Computed values

Pb7C4Ge3 (R3m), at 3 GPa / DFT-PBE / volume per atom 24 Å³ per atom